Simulation summary

HSE06 predicts that CuAlCOCl4 [P-1, #2] has a computed direct gap Eg^dir of 5.51 eV and a computed energy gap including spin-orbit interaction of 5.49 eV.

r2SCAN+rVV10 predicts that NaSrTmCl6 [P-31c, #163] (remark: 4f levels left out) has a computed direct gap Eg^dir of 5.71 eV.

HSE06 gives BaSeO3 (barium selenite) [P21/c, #14] a computed direct gap Eg^dir of 5.60 eV and a computed energy gap including spin-orbit interaction of 5.60 eV.

HSE06 gives CaYCuS3 [Cmcm, #63] a computed direct gap Eg^dir of 2.46 eV and a computed energy gap including spin-orbit interaction of 2.18 eV.

HSE06 predicts that CsScP2SeS6 [C2, #5] has a computed direct gap Eg^dir of 2.98 eV and a computed energy gap including spin-orbit interaction of 2.97 eV.

HSE06 predicts that CsCaCrCl6 [P312, #149] has a computed direct gap Eg^dir of 4.29 eV.

HSE06 predicts that RbMgInO3 [Cmcm, #63] has a computed direct gap Eg^dir of 3.58 eV and a computed energy gap including spin-orbit interaction of 3.58 eV.

HSE06 predicts that Cu2ZnTiS4 [I-42m, #121] has a computed direct gap Eg^dir of 1.87 eV and a computed energy gap including spin-orbit interaction of 1.63 eV.

HSE06 predicts that Cs2UI6 [Fm-3m, #225] has a computed direct gap Eg^dir of 2.60 eV.

HSE06 gives NaSbP2S6 [P21/c, #14] a computed direct gap Eg^dir of 2.91 eV, a computed energy gap including spin-orbit interaction of 2.74 eV and a computed direct band gap with SOC of 2.85 eV.

HSE06 gives Ca2CuO2I [R-3m] a computed direct gap Eg^dir of 3.81 eV, a computed energy gap including spin-orbit interaction of 3.16 eV and a computed direct band gap with SOC of 3.41 eV.

r2SCAN+U gives Bi2MnF8 [C2/m, #12] a computed direct gap Eg^dir of 4.16 eV and a computed energy gap including spin-orbit interaction of 3.48 eV.